DFT-r2SCAN run on an extra Nb atom in hydrogenated amorphous silicon nitride (SiN:H) with 20% H, charge 0, mean over cells (remark: the glass is a bond-switching model; charge or spin leaves the guest in some cells) finished: Bader charge of Nb at the transition state of migration = 1.59 e, total magnetic moment at the transition state of migration = 1 Bohr magnetons, minimum Nb–neighbour separation at the saddle point of the migration path = 1.79 Å, distortion energy of the amorphous matrix at the saddle point for migration = 8.59 eV